First-principles data

Q: What does HSE06 give for Cs2NpNb3O12 (R-3m)?
A: The calculated min. direct gap is 2.55 eV, the calculated band gap with SOC is 2.23 eV and the calculated minimum vertical band gap in the presence of SOC is 2.23 eV.

Q: What does r²SCAN give for NaRaIrH6 (F-43m)?
A: The calculated min. direct gap is 3.60 eV and the calculated band gap with SOC is 3.27 eV.

Q: What does HSE06 give for SrPuN2 (R-3m)?
A: The calculated min. direct gap is 1.16 eV.

Q: What does HSE06 give for Fe2ZrF8 (C2/m)?
A: The calculated min. direct gap is 3.76 eV.